| compound | space group | case | method | result |
|---|---|---|---|---|
| BaMg2LaFe | #123 | -2% biaxial strain in the (001) plane | PBEsol | density of states N(E) averaged over approximately EF ± 0.2 eV 0.908 states/eV per atom; energy relative to the unstrained structure 4.892 meV atom⁻¹; average in-plane stress (tensile positive) -1.518 GPa |
| Ta3Au5 | #123 | - | PBEsol | density of states N(E) averaged over approximately EF ± 0.2 eV 0.755 states/eV per atom |
| Al4NP2Sb | #1 | - | r2SCAN | ΔEf -0.51 eV per atom |
| HfRu5Si4 | #123 | - | r2SCAN | ΔEf -0.65 eV per atom |
| GeSnSeTe | #186 | - | vdW-DF | calculated energy band gap 0.61 eV |
| ZrMoSi | #62 | +1.5% biaxial strain in the (001) plane | vdW-DF3-opt1 | density of states N(E) averaged over approximately EF ± 0.4 eV 0.491 states/eV per atom |
| RbPbRhF6 | #216 | at 4 GPa | HSE06 | calculated energy band gap 4.28 eV |
| Ge2Te5 | #12 | - | mTASK | calculated direct band gap 0.844 eV |
| SrAg2Al3 | #191 | - | MS0 | ΔEf -0.36 eV per atom |
| LaAgIn2Al | #119 | - | PBEsol | atomic volume 23.4 Å³/atom |
| Pb4SSeTe2 | #74 | Imma order with 46% unlike pairs | HSE06 | atomic volume 31.1 Å³/atom |
| Zn2HgSSe2 | #36 | - | PBEsol | Debye temperature from elastic constants 229.0 K |